Ta4Se5S3 (space group Cm)
functional: r²SCAN+D3(BJ)
formation energy per atom: -1.0 eV per atom

MnPdGa2 (space group P4/mmm)
functional: hybrid DFT (HSE06)
remark: doubtful: it includes the strain energy of another functional's geometry
formation energy per atom: -0.3 eV per atom

TaNbGe4 (space group C2/m, monoclinic)
functional: TM
remark: doubtful: it includes the strain energy of another functional's geometry
formation energy per atom: -0.4 eV per atom

Sc4CSeS2 (space group I4/mmm, tetragonal)
functional: PET-OMat-S (machine-learned potential)
formation energy per atom: -1.5 eV per atom

Zr6Co6LiNi2 (space group Immm)
functional: PET-OMat-S (machine-learned potential)
formation energy per atom: -0.3 eV per atom

GaAl2Sb3 (space group Cc)
functional: r²SCAN+D4
remark: doubtful: it includes the strain energy of another functional's geometry
formation energy per atom: -0.2 eV per atom

Li4Nb4SO7 (space group Cm, monoclinic)
functional: MACE-MPA-0+D3(BJ) (machine-learned potential)
formation energy per atom: -2.3 eV per atom

Ga8Te3Se5 (space group P3m1, trigonal)
functional: DFT (LDA)
remark: doubtful: it includes the strain energy of another functional's geometry
formation energy per atom: -0.4 eV per atom

Ti8Ir2Ga (space group C2/m, monoclinic)
functional: DFT (r2SCAN)
formation energy per atom: -0.5 eV per atom

RbCdSbCl6 (space group P312)
functional: DFT (LDA)
remark: doubtful: it includes the strain energy of another functional's geometry
formation energy per atom: -1.4 eV per atom

Rb2Tl3AgO2S (space group Pmm2, orthorhombic)
functional: DFT (r2SCAN)
formation energy per atom: -0.6 eV per atom

NbMo4SSe9 (space group Cm), sheet, 1 layer
functional: DFT (r2SCAN)
remark: doubtful: it includes the strain energy of another functional's geometry
formation energy per atom: -0.8 eV per atom

ZrTi2Ir (space group Ama2, orthorhombic)
functional: DFT (PBEsol)
formation energy per atom: -0.5 eV per atom

BaInAgSSe2 (space group Cmcm, orthorhombic)
functional: DFT (r2SCAN)
formation energy per atom: -1.1 eV per atom

Bi2Si3O9 (space group P6_3/m, hexagonal)
functional: r²SCAN+rVV10
remark: doubtful: it includes the strain energy of another functional's geometry
formation energy per atom: -2.5 eV per atom

MgSiSbAs (space group I212121)
functional: PET-OMAD-S (machine-learned potential)
formation energy per atom: -0.1 eV per atom

Ti2Ni2Al (space group P4/mbm, tetragonal)
functional: MS-B86bl
remark: doubtful: it includes the strain energy of another functional's geometry
formation energy per atom: -0.5 eV per atom

HfAgZn (space group P-62m, hexagonal)
functional: MACE-MPA-0 (machine-learned potential)
formation energy per atom: -0.1 eV per atom

Lu4Te3S2O2 (space group C2, monoclinic)
functional: DFT (r2SCAN)
formation energy per atom: -2.2 eV per atom

Au2Al (space group Cmc2_1, orthorhombic)
functional: hybrid DFT (HSE06)
remark: doubtful: it includes the strain energy of another functional's geometry
formation energy per atom: -0.3 eV per atom
lab value: Au2Al (phase not stated): formation enthalpy -25 kcal/mol (298 K)

Rb2Mg2BiAs (space group Imma)
functional: SCAN+rVV10
remark: doubtful: it includes the strain energy of another functional's geometry
formation energy per atom: -0.7 eV per atom

Sr2Au4InSi3 (space group P-4m2)
functional: hybrid DFT (HSE06)
remark: doubtful: it includes the strain energy of another functional's geometry
formation energy per atom: -0.5 eV per atom

In5AlN4P2 (space group P3m1, trigonal)
functional: hybrid DFT (HSE06)
formation energy per atom: 0.0 eV per atom

Pt2AuCu5 (space group I4/mmm, tetragonal)
functional: DFT (LDA)
remark: doubtful: it includes the strain energy of another functional's geometry
formation energy per atom: 0.0 eV per atom

Sr3Pd2Sn3 (space group C2/m, monoclinic)
functional: DFT (PBEsol)
formation energy per atom: -0.7 eV per atom

Lu3ScC3 (space group Cc, monoclinic)
functional: DFT (r2SCAN)
formation energy per atom: -0.6 eV per atom

Sr2InNbO6 (space group P21/c)
functional: MACE-MPA-0 (machine-learned potential)
formation energy per atom: -2.7 eV per atom

Ba4As2Se (space group Fd-3m, cubic)
functional: DFT (PBEsol)
formation energy per atom: -1.3 eV per atom

Ta2PdAl3 (space group P6_3/mmc, hexagonal)
functional: DFT (PBEsol)
formation energy per atom: -0.5 eV per atom

Cs2SnF6 (space group Fm-3m)
functional: WC
remark: doubtful: it includes the strain energy of another functional's geometry
formation energy per atom: -2.8 eV per atom

RbSmSe2 (space group R-3m, rhombohedral)
functional: DFT (PBEsol)
formation energy per atom: -1.6 eV per atom

ZnGa4As4S (space group R3m, rhombohedral)
functional: hybrid DFT (HSE06)
formation energy per atom: -0.5 eV per atom